First-principles data

ordered Mg0.25Hg0.5Zn0.25Te (R3m) was studied in DFT-LDA (remark: doubtful: the gap is so narrow that the bands may be crossed or inverted), where its calculated lowest direct band-gap energy E_dir equals 0.103 eV.
A two-dimensional crystal of ordered MoSSe0.5Te0.5 was studied in DFT (PBEsol), where its CBM effective mass equals 0.57 m₀.
Within MVS, SrAt2 (strontium astatide) (P-3m1) (keeping the CaAt2 lattice) is found to have a calculated electronic band gap of 4.1 eV.
Within PET-OMAD-S (machine-learned potential), ordered Ge0.5Sn0.5S0.5Te0.5 (P4/mmm) (pressure: 2 GPa) is found to have a cell volume per atom of 25 Å3/atom.
MoZrSi2C4 (P3m1) was studied in MS-PBEl (remark: doubtful: it includes the strain energy of another functional's geometry), where its E_f equals 0.1 eV per atom.
CuRu2Co (P4/mmm) was studied in BLYP+SOC, where its average DOS within approximately ±0.2 eV of the Fermi level equals 1.231 states/eV per atom, its maximum site-projected spin moment equals 0.584 μB and its largest magnitude of the atomic orbital moment μ_L equals 0.023 μB.
Al5Ir4Mn (P4/mmm) (keeping the MnCo4Al5 lattice) was studied in DFT-LDA, where its calculated electronic band gap equals 0.0 eV.
Within HSEsol, InB3NP3 (Pm) is found to have a calculated electronic band gap of 0.0 eV.